Simulation summary

With r2SCAN meta-GGA, we obtain for Hf2ZrTiN4 [C2/m] (+2% uniaxial strain along [100], other dimensions held) a mean nearest-neighbor separation of 2.215 Å, a min. Zr–1NN distance of 2.277 Å and a longest Zr bond length in the first coordination shell of 2.297 Å.
With r2SCAN meta-GGA, we obtain for monoclinic La2CuP2O [C2/m] (-1.5% biaxial strain in the (001) plane, other dimensions held) a mean nearest-neighbor separation of 2.315 Å, a min. P–1NN distance of 2.208 Å and a longest P bond length in the first coordination shell of 2.301 Å.
Calculations on orthorhombic LaRhSi2 [Cmcm] (+2% uniaxial strain along [010], other dimensions held) with r2SCAN meta-GGA yield a mean nearest-neighbor separation of 2.622 Å, a min. Si–1NN distance of 2.415 Å and a longest Si bond length in the first coordination shell of 2.526 Å.
Calculations on tetragonal LaIrGa5 [P4/mmm] (on the lattice of LaCoGa5) with r2SCAN meta-GGA yield a mean nearest-neighbor separation of 2.676 Å and a ⟨d⟩ from the Ir site to its 8 NNs of 2.530 Å.
With r2SCAN meta-GGA, we obtain for tetragonal TlAlPAs [I41md] (on the lattice of ScAlPAs) a mean nearest-neighbor separation of 2.455 Å and a ⟨d⟩ from the Tl site to its 6 NNs of 2.725 Å.
With r2SCAN meta-GGA, we obtain for tetragonal Ti3Fe4Sn [P4/mmm] (on the lattice of Ti3Fe4Ga) a mean nearest-neighbor separation of 2.505 Å and a ⟨d⟩ from the Sn site to its 14 NNs of 2.737 Å.
Calculations on NbMnGa [I4mm] (on the lattice of VMnGa) with DFT (PBEsol) yield a mean nearest-neighbor separation of 2.463 Å and a ⟨d⟩ from the Nb site to its 14 NNs of 2.702 Å.
Calculations on trigonal Sn3TeS3Se2 [P3m1] (on the lattice of Pt3TeS3Se2) with r2SCAN+D3(BJ) yield a mean nearest-neighbor separation of 2.588 Å and a ⟨d⟩ from the Sn site to its 6 NNs of 2.609 Å.